First-principles data

According to r2SCAN molecular dynamics, one impact of a neutral 15 eV Ar atom on monolayer WSe2 (normal-incidence trajectory aimed 0.1 Å off the highest W, 1.84 Å from one top-layer Se and 1.87 Å from another, slab at 0 K, depths from the highest host atom, positive downward) (remark: one trajectory, not a mean) has an Ek(projectile) at t = 65 fs of 3.49 eV, an Ek(projectile) at t = 79.5 fs of 4.85 eV, an Ek(projectile) at t = 92.7 fs of 5.17 eV and an Ek(projectile) at t = 105.7 fs of 5.23 eV.
According to r²SCAN, monoclinic Sn4Ni3 in C2/m, #12 (Ni3Sn4-type structure, axes b < c < a, β = 105°, in shear on (010) along [001], other stresses relaxed) has a true shear stress at a shear strain of 21% of 8.28 GPa, a true shear stress at a shear strain of 22.8% of 8.15 GPa and a true shear stress at a shear strain of 24.5% of 7.66 GPa.
According to r2SCAN molecular dynamics, the recoil ejection of Ru from the surface of pristine Ru(0001) after an uptake of 5.3 O atoms nm⁻² (outward normal kick, Ru site with 9 Ru-Ru and 2 Ru-O bonds to the surface, 1.21 Å down from the uppermost atom, 0.76 nm² surface cell at 0 K) (remark: not checked against measurements) has an estimated outward kinetic energy Ek retained by the ruthenium atom after ejection by a recoil of 11.19 eV of 0.17 eV and an estimated outward kinetic energy Ek retained by the ruthenium atom after ejection by a recoil of 12.51 eV of 2.05 eV.
At the r²SCAN level, a Zn atom (with a share of the trapped electrons; neighbours O at 1.91, 2.05 and 2.31 Å; nearest metal Zn at 2.34 Å; 4.9 Å from the defect) at interstitial H (charge -1; as a hydroxyl; nearest metals Zn at 2.4 Å, Zn at 2.4 Å, Zn at 2.4 Å, Zn at 2.7 Å and Ga at 2.9 Å) in amorphous Ga-Zn-O with Ga:Zn = 1:2 (remark: a learned potential made the glass; it may ionize in a larger cell; metals trap two of the electrons, and in HSE06 such forms are almost never as stable as charge +1; includes a lasting rearrangement of the glass) shows a number of s electrons gained within the atom's sphere on introducing the defect of 0.06.
According to rev-vdW-DF2, CH3CH(CH3)NH* → CH3CH(CH3)N* + H*, Al/Cu-terminated η2-CuAl(001), axes b < c < a has a N-H separation at the saddle point for the dissociating bond of 1.67 Å, a rigid-slab imaginary frequency at the first-order saddle point, given as a positive number of 1085 cm^-1, a Bader charge on the adsorbate in the transition state (net) of -1.49 e and a zero-point energy correction to the forward activation energy of -0.24 eV.
At the r²SCAN level, the (Si_Hf–Al_Hf) defect complex in orthorhombic HfO2 in Pca2_1, #29 (lowest-energy structure taken separately for each charge) (remark: not checked against measurements) shows a lowest principal value of the defect elastic dipole, q = -3, Fermi energy at the valence-band maximum (expansion positive) of 2.5 eV, an elastic dipole tensor, middle principal component, q = -3, EF at VBM, positive if the defect expands the lattice of 14.0 eV and a largest eigenvalue of the defect force-dipole tensor at charge -3, with the Fermi level at the valence band edge (positive when the defect expands the lattice) of 24.1 eV.
At the HISS level, an O vacancy with added H near the interface of amorphous Al2O3 on amorphous SiO2 (1.7 Å into the amorphous SiO2 from interface 1) (remark: one site in one model; a metastable level in HSE06; the same calculation in HSE06 missed its lab check) shows a thermodynamic charge-state transition energy (0/-1) measured from the valence band top of amorphous Al2O3 of 4.49 eV.
At the binary-encounter-Bethe (BEB) theory on G0W0 levels//ωB97X-D3(BJ) level, gaseous GaCl3(PH3) (name: trichloro(phosphine)gallium) (remark: not checked against measurements) shows an electron collisional ionisation rate coefficient in a Maxwellian plasma with kT_e = 2 eV of 3.7e-16 m³/s, an electron collisional ionisation rate coefficient in a Maxwellian plasma with kT_e = 3 eV of 3.5e-15 m³/s, an electron collisional ionisation rate coefficient in a Maxwellian plasma with kT_e = 5 eV of 2.4e-14 m³/s and an electron collisional ionisation rate coefficient in a Maxwellian plasma with kT_e = 10 eV of 1.3e-13 m³/s.
At the r2SCAN+rVV10 level, the reaction CH3* + H* → CH4(g) (recombinative desorption) at two neighbouring rebonded atoms at a step's foot (Si-CH3 and Ge-H) on otherwise H-covered Si(001)-2×1 with rebonded SB steps (4.73 nm² cell) shows a ΔE_ZPE of activation of -0.11 eV.
According to HSE06, a regular As-As bond near the interface of Al2O3 on As-terminated GaAs(001) (1.0 Å into the GaAs from interface 1, the upper As-terminated (001) face of GaAs against Al2O3, at a site bonded to 1 As + 2 Ga, Fermi level at the VBM of GaAs) (remark: one site in one model; not checked against measurements) has a formation energy relative to the as-built neutral site at charge 0 of 0.01 eV and a formation energy relative to the as-built neutral site at charge -1 of 1.53 eV.
At the G0W0@ωB97X-D3(BJ)//ωB97X-D3(BJ) level, gaseous POCl2 (name: dichlorooxophosphorus) (remark: not checked against measurements) shows an ionization energy of occupied level 1, counted from the highest, degenerate levels grouped of 10.3 eV, an ionization energy of occupied level 2, counted from the highest, degenerate levels grouped of 12.2 eV, an ionization energy of occupied level 3, counted from the highest, degenerate levels grouped of 12.4 eV, an ionization energy of occupied level 4, counted from the highest, degenerate levels grouped of 12.8 eV, an ionization energy of occupied level 5, counted from the highest, degenerate levels grouped of 12.9 eV and an ionization energy of occupied level 6, counted from the highest, degenerate levels grouped of 13.1 eV.
At the HSE06 on r2SCAN geometries level, an In atom (bonded to 5 O; to 6 O without the defect; 3.76 Å from the defect) at an O vacancy (charge +2; the missing O was bonded to 2 In and 1 Zn; nearest metals Zn at 2.1 Å, In at 2.5 Å, In at 2.5 Å, Zn at 2.6 Å and In at 3.4 Å) in amorphous In-Zn-O with In:Zn = 5:1 (remark: such values missed their lab check, which had only other elements; a learned potential made the glass) shows an indium-115 quadrupolar coupling C_Q of 251 MHz.
At the HSE06 ΔSCF on r2SCAN+rVV10 geometries level, a Zr atom (in C6H18N3Zr; bonded to 3 N, and to O and Cl of the surface) of the adsorbed product of the step O-H* + Zr(NMe2)4 → O-Zr(NMe2)3* + HNMe2 on chlorinated α-Al2O3(0001), with 5.1 terminal Cl and 5.1 bridging OH per nm² (coverage 0.73 per nm²) (remark: its lab check passed, but had no case like this; its calibration, in a metal, may not carry over; the product may have lower forms; less sure for a transition metal in a compound) shows a binding energy Eb of the zirconium 3d5/2 level with respect to the vacuum level of the surface without adsorbates (calibrated to one measured line) of 188.58 eV.
According to HSE06, a Si vacancy with added H near the interface of Si4O5N2 on Si(001) (3.4 Å into the Si from interface 1) (remark: one site in one model; one charge is only metastable; this method missed its lab check) has a thermodynamic transition level ε(-1/-2) relative to the Si valence band maximum of 1.31 eV.
At the HISS level, the N_i defect in monoclinic ZrO2 (total spin moment of 0 μB in the -1 charge state and 1 μB in the -2 charge state) (remark: a lower electronic state was found; one charge is never the lowest (negative U); such values missed their lab check) shows a lattice relaxation energy in charge state -1, starting from the relaxed structure of charge state -2 of 3.60 eV.
According to HSE06 on r2SCAN geometries, an O atom (bonded to 2 Ga and 2 Zn; to 1 Ga and 2 Zn without the defect; 2.75 Å from the defect) at interstitial H (charge -1; as H on metal; nearest metals Ga at 1.6 Å, Zn at 1.8 Å, Ga at 3.0 Å, Ga at 3.1 Å and Ga at 3.2 Å) in amorphous Ga-Zn oxide (Ga:Zn = 2:1) (remark: such values missed their lab check; a learned potential made the glass; usually not the lowest form at this charge; includes a lasting rearrangement of the glass; the sign means little, as η is near 1) has a ¹⁷O quadrupole coupling C_Q (eQV_zz/h) of 2.37 MHz.
At the ωB97X-D3(BJ) level, the vapor-phase exchange reaction [Ir(hfac)(CO)2] + AlCl3 → IrCl(CO)2 + [Al(hfac)Cl2] (hfac: hexafluoroacetylacetonate) shows an entropy of reaction at 298 K and 1 bar of 20.3 J/(mol K) and a zero-point energy correction to the reaction enthalpy of -0.6 kJ mol⁻¹.
At the ωB97M-V//r2SCAN+rVV10 level, the reaction O-V(NEtMe)3* → O-VH(NEtMe)2* + MeN=CHMe (β-hydride elimination; following O-H* + V(NEtMe)4 → O-V(NEtMe)3* + HNEtMe; the grafted V is bonded to one O of the surface) on α-cristobalite SiO2(101) with 4.9 single silanols per nm² (1.63 nm² cell) (remark: not checked against measurements) shows an energy barrier of 1.93 eV, a reverse barrier from the adsorbed products of 0.57 eV and a max(Ej − Ei) over all states i and later states j of the reaction path, including the desorbed state of 2.14 eV.
At the r2SCAN on HSE06 geometries level, the (Ga_Hf–Al_Zr) defect complex in ZrHfO4 in Pc, #7 (polar orthorhombic phase, Hf and Zr in alternate (001) planes, charge -1, spin 1/2, about C1 symmetry, nucleus: O with 1 Al at 1.98 Å, 1 Zr at 2.02 Å and 1 Hf at 2.10 Å, 2.52 Å from the atom with the most spin) (remark: this charge is never the stable one) shows a nuclear quadrupole coupling constant of ¹⁷O of -1.39 MHz and a Voronoi atomic spin population ρ of 0.074 electrons.
At the HSE06 level, the (O_N–Mg_B) defect complex in h-BN (at the measured lattice, charge +1, spin 1/2, about Cs symmetry, nucleus: N with 3 B at 1.44 to 1.45 Å, 2.43 Å from the atom with the most spin, mean of 2 alike, the higher in isotropic coupling's size of 2 such) shows an isotropic ¹⁴N hfcc of 5.30 MHz, a dipolar hyperfine coupling T of ¹⁴N (A∥ = A_iso + 2T) of 1.72 MHz, a ¹⁴N nuclear quadrupole coupling constant of 0.18 MHz, a ηQ of 0.84, a Voronoi atomic spin population ρ of 0.027 electrons and a Ns↑ − Ns↓ in the atom's PAW sphere of 0.002 electrons.
At the r²SCAN level, an In atom (bonded to 6 O; 3.83 Å from the defect) at an O vacancy (charge 0; the missing O was bonded to 3 In and 1 Ga; nearest metals In at 1.8 Å, In at 2.0 Å, Ga at 2.1 Å, In at 2.7 Å and Ga at 3.7 Å) in amorphous In-Ga-O with In:Ga = 3:1 (remark: such values missed their lab check, which had only other elements; a learned potential made the glass; it may ionize in a larger cell) shows an indium-115 quadrupolar coupling C_Q of -168 MHz and an asymmetry parameter η of the electric field gradient tensor of 0.50.
At the r2SCAN ΔSCF on r2SCAN+rVV10 geometries level, a surface Pd atom (bonded to 9 Pd, and to Cl of the adsorbate; level with the adsorbate-free surface's top heavy atom; one of 3 alike) beside reacted ClF3 (split into Cl (on Pd) and 3 × F (on Pd)) on clean Pd(111) surface (adsorbate coverage of 0.95 per nm²) (remark: its lab check passed, but had no case like this; other products may be lower) shows a BE(Pd 3d5/2) relative to the Fermi edge with single-line experimental calibration of 334.99 eV, a binding energy offset of the palladium 3d5/2 photoemission peak from the substrate's own peak of -0.09 eV, an initial-state term of ΔEB(Pd 3d5/2) relative to the substrate line of -0.14 eV and a final-state contribution to the Pd 3d5/2 core-level shift relative to the substrate peak of 0.05 eV.
At the ωB97M-V/SMD//B3LYP-D4 level, H3O⁺-mediated Ga–N bond hydrolysis in Ga(OH)F(H2O)–NHGa(OH)2(H2O) (GaN cluster model) in aqueous solution (3 additional explicit water molecules, 1 M etchant, hydrolysis) (remark: this method missed its lab check; includes the metal's uptake of water; the metal may hold too few waters; forms with a further bridge, which can be much lower, were left out) shows a ΔG of the reactant complex vs. separated reactants (25 °C) of -25.1 kJ mol⁻¹, a free energy of the activated complex relative to the isolated reactants, Ga-N rupture and H transfer, 25 °C of 46.7 kJ mol⁻¹ and a product-complex free energy at 25 °C, referenced to the free reactants of -32.1 kJ mol⁻¹.
At the r2SCAN+rVV10 level, a bilayer of ZrSSe (Se-Zr-S from the bottom) on GaSe in AbbA CbA stacking (sites lettered from the bottom, anions in capitals, strained to a common lattice) (remark: not checked against measurements) shows a valence band edge Ev relative to the upper vacuum level (at fractional position 0.18 along the line from Γ to K) of -5.933 eV, a fraction of the VBM probability density in layer 1 from the bottom of 85 %, a fraction of the VBM probability density in layer 2 from the bottom of 15 %, a CB edge position (M point) vs. top vacuum level of -5.143 eV, a wavefunction weight on layer 1 from the bottom at the conduction band edge Ec of 1 % and a wavefunction weight on layer 2 from the bottom at the conduction band edge Ec of 99 %.
According to r²SCAN, an ordered alloy with S on 1 of 8 N sites in TiN in Fm-3m (neutral Ti8N7S cell of symmetry Fm-3m, in tension along [100], other stresses relaxed) has a transverse strain perpendicular to the loading direction and to [010] at 1% tensile strain of -0.2 %, a transverse strain perpendicular to the loading direction and to [010] at 2.5% tensile strain of -0.4 %, a transverse strain perpendicular to the loading direction and to [010] at 5% tensile strain of -0.7 %, a transverse strain perpendicular to the loading direction and to [010] at 7.5% tensile strain of -1.1 %, a transverse strain perpendicular to the loading direction and to [010] at 10% tensile strain of -1.5 % and a transverse strain perpendicular to the loading direction and to [010] at 12.5% tensile strain of -1.8 %.
According to harmonic transition-state theory on optB88-vdW//rev-vdW-DF2, SiH2Cl2* → SiH2Cl* + Cl* on Si-terminated C54-TiSi2(111) with preadsorbed C6H6 at 1.7 nm⁻² (A = 1.82 nm²) (remark: the same calculation in rev-vdW-DF2 missed its lab check on clean surfaces' barriers; it may split as it lands; the saddle has no imaginary mode on a rigid slab) has a log10 of the forward rate constant in s⁻¹ at 200 °C of 11.3, a log10 of the forward rate constant in s⁻¹ at 300 °C of 11.6 and a log10 of the forward rate constant in s⁻¹ at 400 °C of 11.8.
At the PBEsol ΔSCF on r2SCAN geometries level, the (Si_As–Si_As) defect complex in ZB GaAs (charge 0, atom: As with 4 Ga at 2.43 to 2.47 Å, 4.0 Å from the defect) (remark: such values missed their lab check; the ground state's spin is unsure; one k-point can split like atoms by about 0.3 eV; less sure, as charge may have moved towards the hole) shows an As 3d BE shift vs. pristine crystal of -0.21 eV.
At the HSE06 level, an O vacancy close to the interface of a HfO2/SiO2 gate stack on Si0.75Ge0.25(001) biaxially strained to match Si (1.3 Å into the amorphous SiO2 from interface 1, the upper (001) face of Si0.75Ge0.25 against SiO2, at a site bonded to 2 Si, Fermi level at the VBM of Si0.75Ge0.25, against O2 molecules) (remark: one site in one model; not checked against measurements) shows a formation energy (q = 0) of 5.72 eV.
At the binary-encounter-Bethe (BEB) theory on G0W0 levels//ωB97X-D3(BJ) level, gaseous Ge(allyl)Cl3 (name: (allyl)trichlorogermane) (remark: not checked against measurements) shows an electron collisional ionisation rate coefficient in a Maxwellian plasma with kT_e = 2 eV of 3.8e-16 m³/s, an electron collisional ionisation rate coefficient in a Maxwellian plasma with kT_e = 3 eV of 3.6e-15 m³/s, an electron collisional ionisation rate coefficient in a Maxwellian plasma with kT_e = 5 eV of 2.6e-14 m³/s and an electron collisional ionisation rate coefficient in a Maxwellian plasma with kT_e = 10 eV of 1.4e-13 m³/s.
At the HSE06-D3(BJ)//r2SCAN+rVV10 level, the etch step PF3(g) → F (on 1 In) + PF2 (on 1 As) (PF3 breaking its P-F bond) on (110) face of InAs with no preadsorbed species (in-plane cell area of 1.57 nm²) (remark: not checked against measurements; the saddle may be that of another motion) shows an activation energy Ea with respect to the adsorbed reactant state of 0.74 eV, a transition-state energy minus the sum of the isolated reactant energies of 0.26 eV, a reverse activation barrier of 0.18 eV and an overall forward barrier (maximum energy rise between any two states in reaction order) of 0.74 eV.
According to PBE0-D3(BJ)/SMD//B3LYP-D4 with no outer waters and a literature proton hydration energy, the reaction [Ce(C4H5O6)(H2O)6]³⁺ ⇌ [Ce(C4H4O6)(H2O)6]²⁺ + H⁺ in aqueous solution (ligand, in any protonation state: L-tartrate) (remark: the same calculation in ωB97M-V/SMD missed its lab check; the method's mean absolute error on like measurements is 4.1 log units) has a dissociation constant (pKa, 25 °C) of -3.2.
At the r2SCAN+rVV10//rev-vdW-DF2 level, the reaction Rh(acac)(cod)* → Rh(cyclo[CH2CH2CHCHCH2CHCHCH])(acac)* + H* on Rh(211) precovered with 11.2 B per nm² (1.78 nm² cell, acac: acetylacetonate, cod: 1,5-cyclooctadiene) (remark: the same calculation in rev-vdW-DF2 missed its lab check on clean surfaces' barriers; the barrier may be far too high, as the path may not begin at the reactant's lowest pose; the clean surface was searched harder than the layer; the slab's lower magnetic state isn't used; it binds differently on the clean surface) shows an ETS(covered) − ETS(clean), both relative to the gas phase of 1.21 eV.